Simulation summary

Q: What does BEEF-vdW on rev-vdW-DF2 geometries give for an ordered monolayer of the phosphonic acid C8H19O3P (R-PO(OH)2 → RPO3H* + H*, R = octyl, H* on a surface anion) on uncoated beta-Ga2O3(010) (remark: not checked against measurements; the uncoated surface has a lower, rebuilt form; a small difference, which magnifies errors; at one density or more, protons moved, so the layer isn't quite the equation's product; at one density or more, includes a rearrangement of the surface)?
A: The incremental reaction energy per added molecule (1.46 → 2.91 nm⁻², negative if exothermic) is -3.0 eV and the incremental reaction energy per added molecule (2.91 → 4.37 nm⁻², negative if exothermic) is -2.1 eV.

Task: estimate the RPBE + transition-state theory with a kT/h prefactor result for an N dangling bond (backed by two Si) near the interface of Si3N4 on Si(001) (3.0 Å into the amorphous Si3N4 from interface 1, total charge 0, reaction: N-H → bare N + H on a nearby anion) (remark: one path at one site in one model; not checked against measurements).
Answer: lg(kf/s⁻¹), ZPE-corrected, at 125 °C -8.9, lg(kf/s⁻¹), ZPE-corrected, at 400 °C 0.2, decadic logarithm of the ZPVE-corrected rate constant of the reverse reaction in s⁻¹ at 125 °C 1.7 and decadic logarithm of the ZPVE-corrected rate constant of the reverse reaction in s⁻¹ at 400 °C 6.5

Q: What does PBE0-D3(BJ)//ωB97X-D3(BJ) give for the gas-phase oxygen transfer Rh(C2H4)2(acac) + N2O → RhO(C2H4)2(acac) + N2 (acac: acetylacetonate) (remark: the same calculation in ωB97M-V missed its lab check on activation energies; a far lower saddle may exist)?
A: The activation enthalpy at 298 K relative to the separated reactants on the triplet surface is 188.7 kJ mol⁻¹.

Q: What does HSE06 hybrid DFT give for Bi at the Sn position in cassiterite (tin dioxide) (lowest-energy configuration for each charge state) (remark: not checked against measurements)?
A: The hydrostatic strain-induced shift in formation energy for charge state q = -1 at ΔV/V = -1.5%, with EF at the valence band maximum is 303 meV, the hydrostatic strain-induced shift in formation energy for charge state q = -1 at ΔV/V = +1.5%, with EF at the valence band maximum is -292 meV, the change in defect formation energy at -2% biaxial strain in the (001) plane for charge state -1, with the Fermi level at the VBM is 439 meV, the change in defect formation energy at +2% biaxial strain in the (001) plane for charge state -1, with the Fermi level at the VBM is -367 meV, the ΔEf (q = -1, EF = E_VBM) at -1% strain under uniaxial stress along [100] is 41 meV and the ΔEf (q = -1, EF = E_VBM) at +1% strain under uniaxial stress along [100] is -41 meV.

Q: What does r²SCAN+rVV10 give for polar orthorhombic Hf0.5Zr0.5O2 (space group Pca2_1) with 6.25% of the cations replaced by Y and 6.25% by Ta (polar-phase (001) in-plane lattice, ε∥ = 0%, this phase in its lowest-energy epitaxial orientation, single quasirandom Hf14Zr14Y2Ta2O64 supercell)?
A: The average Bader charge per Y atom is 2.25 e, the average Bader charge per Hf atom is 2.73 e, the average Bader charge per Zr atom is 2.69 e, the average Bader charge per Ta atom is 3.04 e and the average Bader charge per O atom is -1.35 e.

Q: What does HSE06 hybrid DFT give for the Mg–H complex (Mg_Hf–H_i) in ordered Hf0.5Zr0.5O2 (Pc, monoclinic) (M_tot = 0 μ_B at q = +1, M_tot = 1 μ_B at q = 0) (remark: one charge is never the lowest (negative U); from an extrapolated curve; such values missed their lab check)?
A: The Franck–Condon energy EFC in final charge state +1, from the ground-state geometry of initial charge state 0 is 3.16 eV and the Franck–Condon energy EFC in final charge state 0, from the ground-state geometry of initial charge state +1 is 4.29 eV.

Q: What does r2SCAN meta-GGA give for an O atom (bonded to 3 In and 1 Zn; 2.76 Å from the defect) at an O vacancy holding one H (charge -1; as H on metal; the missing O was bonded to 3 In; nearest metals In at 1.7 Å, In at 1.9 Å, In at 2.2 Å, In at 3.3 Å and In at 3.7 Å) in amorphous In-Zn oxide (In:Zn = 2:1) (remark: such values missed their lab check; a learned potential made the glass; it may ionize in a larger cell; metals trap two of the electrons, and in HSE06 such forms are almost never as stable as charge +1)?
A: The electric quadrupole coupling constant C_Q of the O-17 nucleus is 2.39 MHz and the EFG asymmetry parameter η is 0.50.

Task: estimate the r²SCAN+rVV10 result for Al0.67Sc0.33N:As (wurtzite, 8.33% of anion sites substituted) (zero pressure, single Al32Sc16N44As4 SQS realization, lowest switching path found with all atoms free to move independently, 48 f.u.) (remark: not checked against measurements).
Answer: polarization switching barrier 55.8 meV per formula unit

Q: What does PBEsol ΔSCF on HSE06 geometries give for a Zn atom (bonded to 4 O at 1.88 to 2.13 Å; 3.4 Å from the defect's centre; 4.0 Å into the amorphous InGaZn4O7 from the interface) at N on O's site with added H (charge +5; spin moment 1 μB; 6.7 Å into the amorphous InGaZn4O7 from the interface) in a stack of amorphous Al2O3 on amorphous InGaZn4O7 (remark: atoms' shifts narrowly missed their lab check; one small model of the interface; includes a wider rearrangement of the stack; an unsure alignment; atoms move off their sites)?
A: The Zn 2p binding energy shift due to initial-state effects, relative to the line averaged over the interior of the amorphous InGaZn4O7 before the defect is introduced is 1.28 eV and the total minus initial-state Zn 2p BE shift, both measured from the mean line inside the amorphous InGaZn4O7 with the defect absent is -0.06 eV.

Task: estimate the r²SCAN+rVV10 result for the reaction Mg* + 2 F* + Zn(C2H5)2(g) → Mg vacancy + MgF(C2H5)(g) + ZnF(C2H5)(g) at a top Mg atom (originally bonded to 5 F) on MgF2(110) (1.58 nm² cell) (remark: this method missed its lab check on which materials etch).
Answer: overall reaction energy per atom removed 7.11 eV

Task: estimate the RPBE//rev-vdW-DF2 result for the reaction Ir(EtCp)(chd)* → Ir(chd)* + (EtCp)* on Ir(111) precovered with 7.4 O per nm² (1.61 nm² cell, chd: 1,3-cyclohexadiene) (remark: only an estimate, as no saddle converged; it binds differently on the clean surface; the clean surface's value is doubtful).
Answer: transition-state destabilisation relative to the clean surface, both energies referenced to the gas (positive = less stable) 0.30 eV

Task: estimate the ωB97M-V/SMD//B3LYP-D4 with 12 explicit outer waters result for the acid dissociation [Sr(HSO4)(H2O)7]⁺ ⇌ [Sr(SO4)(H2O)7] + H⁺ in water (ligand, in any protonation state: sulfate) (remark: this method missed its lab check; the method's mean absolute error on like measurements is 1.6 log units).
Answer: acid ionization constant (pK_a) at 25 °C 0.6 and ΔrG⦵(25 °C) 3.5 kJ mol⁻¹

Task: estimate the r²SCAN ΔSCF on r²SCAN+rVV10 geometries result for a surface Ti atom (bonded to 5 N, and to Cl of the adsorbate; 0.1 Å below the adsorbate-free surface's top heavy atom; one of 3 alike) beside the adsorbed product of the step AlCl3 → AlCl2* + Cl* on pristine TiN (100) facet (coverage 0.86 × 10¹⁴ cm⁻²) (remark: its lab check passed, but had no case like this; the product may have lower forms).
Answer: ΔBE(Ti 2p3/2) vs. the substrate peak 0.17 eV, initial-state part of BE(Ti 2p3/2) − BE(substrate Ti 2p3/2) 0.27 eV and final-state component of the Ti 2p3/2 CLS (referenced to the substrate line) -0.10 eV

Q: What does r2SCAN meta-GGA give for interstitial O near the interface of amorphous SiO2 on amorphous InGaZnO4 (model 2) (5.1 Å into the amorphous SiO2 from interface 1, bonded to 2 Si at charge 0, Fermi level at the VBM of amorphous InGaZnO4, against O2 molecules) (remark: one site in one model; the defect moves or rebonds away from this site; not checked against measurements)?
A: The E^f (q = 0) is 0.92 eV.

Q: What does HSE06 on r²SCAN geometries give for an O atom (bonded to 3 In and 1 Ga; 2.90 Å from the defect) at interstitial H (charge +1; as a hydroxyl; nearest metals Ga at 2.3 Å, Ga at 2.4 Å, Ga at 2.7 Å, Ga at 2.8 Å and In at 2.9 Å) in a-In-Ga-O (cation ratio In:Ga = 1:1) (remark: such values missed their lab check; a learned potential made the glass)?
A: The electric quadrupole coupling constant C_Q of the O-17 nucleus is -1.91 MHz.

Q: What does r2SCAN meta-GGA give for an In atom (neighbours O at 2.04, 2.07, 2.08 and 2.08 Å; nearest metal Ga at 3.37 Å; 4.01 Å from the defect) at an O vacancy with one H 2.2 Å away (charge 0; as H on metal; the missing O was bonded to 3 Ga; the metals nearest to the vacant site are Ga at 1.6 Å, Ga at 1.7 Å, Ga at 2.4 Å, Ga at 3.7 Å and Ga at 3.7 Å) in amorphous In-Ga-Zn oxide (In:Ga:Zn = 1:4:1) (remark: a learned potential made the glass; this form is never the stable one in HSE06)?
A: The l = 0 component of the spin population in the atom's PAW augmentation sphere is 0.000 electrons, the p component of the local spin magnetization in the PAW sphere is 0.000 electrons and the d spin density integrated over the atom's PAW sphere is 0.000 electrons.

Task: estimate the RPBE result for a single Ta atom adsorbed on Al(100) (remark: the same calculation in r2SCAN+rVV10 missed its lab check on metal adatoms; the adatom is metastable, as it's lower once it enters or rearranges the surface).
Answer: adatom adsorption energy, E_ads = E(slab+atom) − E(slab) − E(atom) -4.956 eV

Task: estimate the r²SCAN on r²SCAN+rVV10 geometries result for the reaction Si-O + HBr → Si-Br + H-O of one molecule with one Si-O bond in non-crystalline SiO2 of normal mass density from a bond-switching simulation (arithmetic mean across 3 typical bonds) (remark: the same calculation in r2SCAN+rVV10 missed its lab check on reaction energies; the glass is a bond-switching model; at some sites the attacked bond doesn't fully break).
Answer: reaction energy ΔE referenced to the isolated molecule and the bare glass, negative if favorable 1.81 eV

Q: What does rev-vdW-DF2 give for Au_6/InP(110) (clean surface) (most stable structure located, not reacted with the substrate) (remark: the same calculation in r2SCAN+rVV10 missed its lab check; may include a change of the surface itself; rests on an intact structure that is metastable against reacting with the surface; the flat form isn't level)?
A: The dissociation energy for loss of one atom as an isolated adatom is 0.68 eV.

Q: What does LAK on r²SCAN geometries give for a Ga atom (bonded to 4 O; 2.04 Å from the defect) at an O vacancy (charge +2; the missing O was bonded to 1 In, 1 Ga and 2 Zn; nearest metals Zn at 1.9 Å, Ga at 2.0 Å, Zn at 2.4 Å, In at 2.5 Å and Ga at 3.2 Å) in am-InGaZnO4 (remark: such values missed their lab check; a learned potential made the glass)?
A: The ⁷¹Ga C_Q is 30.9 MHz.

Task: estimate the PW6B95-D3(BJ)//ωB97X-D3(BJ) result for the gas-phase reaction MoO2I2 + CH3CH(CH3)OH → MoO2(CH3CH(CH3)O)I + HI (remark: the same calculation in ωB97M-V missed its lab check on transition metals' reaction enthalpies).
Answer: enthalpy change of the reaction at 298 K 1.7 kJ mol⁻¹

Q: What does r²SCAN+rVV10 give for one O atom on a suspended h-BN monolayer with an SW defect (at the permeation transition state, relaxed defect with two inequivalent sides, one labeled upper) (remark: bonds of the sheet break open; the atom heals the defect)?
A: The guest z-position relative to the sheet's mid-plane, positive upward is 0.09 angstrom, the Bader charge on O is -1.62 e, the on-site magnetic moment of O within the PAW radius is 0.00 μ_B, the nearest-neighbour O(guest)–B(sheet) separation is 1.31 angstrom, the maximum displacement of the membrane atoms is 1.00 angstrom and the energy cost of deforming the sheet is 3.45 eV.

Task: estimate the r²SCAN ΔSCF on r²SCAN+rVV10 geometries result for a C atom (bonded to 2 C and N, and to Ta of the surface) of intact adsorbed aniline on bare (110)-oriented tantalum surface (coverage 0.81 × 10¹⁴ cm⁻²) (remark: its lab check passed, but had no case like this).
Answer: BE(C 1s) relative to the Fermi edge with single-line experimental calibration 286.09 eV

Q: What does r²SCAN+rVV10 on r²SCAN geometries give for one impact of a neutral 35 eV Ar atom on unterminated amorphous Al2O3 (normal incidence, impact line 0.79 Å from an O atom 0.6 Å below the top and 0.88 Å from an Al atom 1.2 Å below the top, slab at 0 K, at peak force on the projectile) (remark: not checked against measurements; one trajectory, not a mean; a learned potential made the glass)?
A: The potential energy with respect to the substrate at rest and the projectile at infinite separation is 17.42 eV.